SrSb2S4 (P21/c) was studied in r2SCAN+rVV10, where its electron density of states mass equals 2.9 m_e, its effective density of conduction states at 300 K equals 1.2e+20 per cm³, its distance to the next conduction band equals 0.00 eV, its hole mass equals 2.0 m_e, its hole density of states mass equals 3.2 m_e and its effective density of valence states at 300 K equals 1.4e+20 per cm³.
C12H22O2 (P21, no. 4) was studied in r2SCAN+rVV10, where its electron density of states mass equals 5.7 m_e, its effective density of conduction states at 300 K equals 3.4e+20 per cm³, its distance to the next conduction band equals 0.00 eV, its hole mass equals 5.6 m_e, its hole density of states mass equals 7.4 m_e and its effective density of valence states at 300 K equals 5e+20 per cm³.
C2H10Cl2N2O (P21/c, no. 14) was studied in r2SCAN+rVV10, where its electron density of states mass equals 2.0 m_e, its effective density of conduction states at 300 K equals 7.1e+19 per cm³, its distance to the next conduction band equals 0.42 eV, its hole mass equals 5.7 m_e, its hole density of states mass equals 6.8 m_e and its effective density of valence states at 300 K equals 4.5e+20 per cm³.
Within r2SCAN+rVV10, Rb3Te8ThTm3 (R-3m, no. 166) is found to have an electron density of states mass of 0.74 m_e, an effective density of conduction states at 300 K of 1.6e+19 per cm³, a distance to the next conduction band of 0.03 eV, a hole mass of 0.65 m_e, a hole density of states mass of 1.5 m_e and an effective density of valence states at 300 K of 4.7e+19 per cm³.
Within r2SCAN+U, NiCrO4 (Cmcm) is found to have an electron density of states mass of 4.6 m_e, an effective density of conduction states at 300 K of 2.5e+20 per cm³, a distance to the next conduction band of its spin of 0.04 eV, a hole mass of 2.4 m_e, a hole density of states mass of 2.9 m_e and an effective density of valence states at 300 K of 1.3e+20 per cm³.
Cl4CoRa (I41/amd, no. 141) was studied in r2SCAN+U+rVV10, where its electron density of states mass equals 24 m_e, its effective density of conduction states at 300 K equals 3e+21 per cm³, its distance to the next conduction band of its spin equals 0.00 eV, its hole mass equals 7.6 m_e, its hole density of states mass equals 8.4 m_e and its effective density of valence states at 300 K equals 6.1e+20 per cm³.
Co6F11O (Amm2, no. 38) was studied in r2SCAN+U, where its electron density of states mass equals 11 m_e, its effective density of conduction states at 300 K equals 8.8e+20 per cm³, its distance to the next conduction band of its spin equals 0.18 eV, its distance to the conduction bottom of the other spin equals 2.11 eV, its hole mass equals 20 m_e and its hole density of states mass equals 14 m_e.
Within r2SCAN+rVV10, Ba6Nb5S17 (P1) is found to have an electron density of states mass of 3.2 m_e, an effective density of conduction states at 300 K of 1.4e+20 per cm³, a distance to the next conduction band of its spin of 0.03 eV, a hole mass of 1.9 m_e, a hole density of states mass of 2.6 m_e and an effective density of valence states at 300 K of 1.1e+20 per cm³.